PBEsol gives a (11-20)-oriented surface of magnesium silicon nitride (MgSiN₂) in P3m1, No. 156 (4.6 Å film) an electron affinity of 3.6 eV.
PBE+D3(BJ) gives a sheet of LaYGeI2 in R3m (1 layer) (remark: doubtful) an electron affinity of 4.5 eV.
PBE gives the CuPt-ordered Ga₂AsSb (11-20) surface (4.2 Å film) an electron affinity of 3.5 eV.
PBE+rVV10L predicts that the (001) surface of RuS2 in Pnnm (19.8 Å film) has an electron affinity of 4.8 eV.
HSE06 predicts that the (10-10) surface of wurtzite CdSe in P63mc (11.2 Å film) has an electron affinity of 4.1 eV. Experiment gives CdSe (P63mc) an electron affinity of 4.95 eV (approximate value).
HSE06 gives the (110) surface of chalcopyrite ZnGeP2 in I-42d (3.9 Å film) an electron affinity of 4.1 eV. Experimentally, ZnGeP2 (I-42d) has an electron affinity of 3.58 eV.
PBE gives the ScInN₂ (11-20) surface in P3m1, No. 156 (3.5 Å film) an electron affinity of 2.9 eV.
PBEsol gives the InGaAlAs₃ (11-20) surface in P3m1, No. 156 (8.2 Å film) an electron affinity of 4.1 eV.
PBEsol+D3(BJ) gives the InAlPSb (11-20) surface in R3m, No. 160 (4.3 Å film) an electron affinity of 3.5 eV.
PBEsol gives the In₃Ga₂As₅ (100) surface in Imm2, No. 44 (4.2 Å film) an electron affinity of 3.7 eV.
PBE+D3 predicts that a (11-20)-oriented surface of magnesium germanium nitride (MgGeN₂) in P3m1, No. 156 (6.5 Å film) has an electron affinity of 4.1 eV.
HSE06@PBE gives the (110) surface of zinc-blende CdTe in F-43m (11.7 Å film) an electron affinity of 3.8 eV. Measurements on CdTe (zinc blende, F-43m) find an electron affinity of 4.28 eV (300 K).
r²SCAN predicts that the (10-10) surface of ScGaN2 in R-3m (3.6 Å film) has an electron affinity of 3.3 eV.
PBE+D3(BJ) predicts that a free-standing 2D crystal of AgGaBr₄ in C2/m, No. 12 (2 layers) has an electron affinity of 4.8 eV.
PBE gives the SbPbAsO₆ (11-20) surface in P312, No. 149 (5.2 Å film) an electron affinity of 4.0 eV.
PBE gives a free-standing 2D crystal of Re₃Te₂Se₂Br in P-1, No. 2 (2 layers) an electron affinity of 5.0 eV.
r²SCAN gives the (110) surface of TaP in I41md (8.3 Å film) an electron affinity of 4.0 eV.
PBE gives the CaGa₂As₂ (11-20) surface in R-3m, No. 166 (4.0 Å film) an electron affinity of 3.0 eV.
PBE+D3(BJ) predicts that a free-standing 2D crystal of Ba₃SrF₄I₄ (remark: doubtful) has an electron affinity of 2.5 eV.
HSE06 predicts that the (001) surface of TiGeO4 in P21/c (9.8 Å film) has an electron affinity of 4.2 eV.
revPBE+D3 predicts that the GaIn₂PAs₂ (100) surface in I-4m2, No. 119 (4.2 Å film) has an electron affinity of 3.7 eV.
PBEsol gives the YSc₃InN₅ (010) surface in Imm2, No. 44 (6.9 Å film) an electron affinity of 3.1 eV.
r²SCAN predicts that the w-boron nitride (10-10) surface (8.8 Å film) has an electron affinity of 2.2 eV. Experiment gives BN (cubic, F-43m) an electron affinity of -0.3 eV.
r2SCAN+rVV10 predicts that the (10-11) surface of akimotoite (MgSiO3) in R-3 (7.9 Å film) has an electron affinity of 2.1 eV.